First-principles data

We ran PET-OMAD-S (machine-learned potential) on cubic ordered Ta0.75Nb0.25 in Fm-3m and found that its cell volume per atom is 17.6 A^3/atom.

When diamond-cubic Ge in Fd-3m is calculated with PBE, the lattice constant a is 5.764 angstrom, the crystal density is 5.039 g cm⁻³, the mean NN distance is 2.496 angstrom and the avg. distance from Ge to its 4 NNs is 2.496 angstrom. Experimentally, Ge (Fd-3m) has a = 5.66 Å (298 K) and a density of 5.32 g/cm³ (α).

We ran PBEsol on a (11-20)-oriented surface of trigonal BiInNiZn in P3m1 (thickness t = 8.6 Å) and found that its workfunction is 4.34 eV.

When β-SiZr is calculated with MACE-MPA-0 (machine-learned potential), the formation enthalpy is -0.94 eV per atom. Experimentally, SiZr (B27, Pnma) has a formation enthalpy of -35.3 kcal/mol (298 K).

When a 2D sheet of monoclinic HfS2Se2Sn in P2/m (2 layers thick) is calculated with PBE+D3(BJ), the cleavage energy is 0.38 J/m^2.

We ran PBE on V3CN2 in P-3m1 and found that its cell volume per atom is 8.8 A^3/atom.

When a Sc_Mo center in orthorhombic BaMoO3 in Cmmm ((110) biaxial strain ε_∥ = +2% (ordered-cell indexing), 25% Sc) is calculated with rev-vdW-DF2 (remark: doubtful), the D(E) averaged from about 0.4 eV below to about 0.4 eV above E_F is 0.291 states/eV per atom.

When monoclinic ordered ZnSn0.5Ge0.5N2 in Pc is calculated with PBEsol (remark: doubtful: it includes the strain energy of another functional's geometry), the formation enthalpy is -0.16 eV per atom.

When a neutral Cu_i center in trigonal C6PbSi5 in P3m1 (36-atom cell, chemical potentials of the pure elements) is calculated with revPBE (remark: doubtful: it includes the strain energy of another functional's geometry), the formation enthalpy is 5.25 eV.

We ran rSCAN on a 2D sheet of tolbachite (Cl2Cu) in C2/m (thickness 1 layer) and found that its highest spin moment of any atom is 0.549 Bohr magnetons.

We ran PBEsol on rhombohedral CoRu in R-3m (remark: not the ground state) and found that its cell volume per atom is 11.9 A^3/atom.

We ran PBE on a (001)-oriented surface of monoclinic ordered Zr0.5Ti0.5O2 in P2/c (thickness t = 5.1 Å) and found that its VBM depth below vacuum is 5.98 eV.